DFT-r2SCAN run on ordered Ga₀.₅Al₀.₅N (P4/nmm) (remark: without LO-TO splitting) finished: highest Γ-point phonon frequency = 752 cm^-1
DFT (LDA) run on Cs3KPt2H4 (P-4m2) finished: harmonic mean of the directional hole effective masses = 3.023 mₑ
DFT-HSE06 run on ordered NbGa₀.₅Al₁.₅ (R-3m) finished: theoretical electronic band gap = 0.00 eV
DFT-PBEsol run on ordered Sn₀.₇₅Si₀.₂₅O₂ (Immm) finished: εs = 15.3
PET-OMAD-S (machine-learned potential) run on eta-AuSn₄ (Ccce), +1.6% [100] uniaxial strain finished: softest optical mode frequency at q = 0 (negative if unstable) = 32.75 cm^-1
DFT-PBEsol run on ScCu₂GaO₄ (P-3m1) finished: VRH shear modulus G = 51.62 GPa, VRH Young's modulus = 139.4 GPa, C11 = 217.9 GPa, C12 = 80.83 GPa, C13 = 109.7 GPa
DFT-PBEsol run on layered perovskite K₂SrTa₂O₇, under 6 GPa finished: εs = 35.5
DFT-r2SCAN run on InGa₂Al₃As₄Sb₂ (Cm), -3% [100] uniaxial strain (remark: without LO-TO splitting) finished: highest Γ-point phonon frequency = 365 cm^-1
DFT-PBEsol run on ZnGeO₃ (Amm2), [010] axis strained by +2.4%, remaining dimensions unchanged finished: εs = 7.3
PBEsol+DMFT run on Mn₅Ge (P-3m1) finished: largest long-lived d-shell local moment in the paramagnetic state = 3.557 Bohr magnetons, largest instantaneous d-electron local moment = 3.714 Bohr magnetons
OFR2 run on V₂In (I4/mmm), constrained to the V₂Al lattice finished: DOS within ~0.2 eV of EF = 0.682 states/eV per atom, ⟨vF⟩ = 3.476 10⁵ m/s
DFT-PBEsol run on LaCu₂Ga₃ (P6/mmm), -0.8% equibiaxial strain in (10-10) finished: softest optical mode frequency at q = 0 (negative if unstable) = 79.30 cm^-1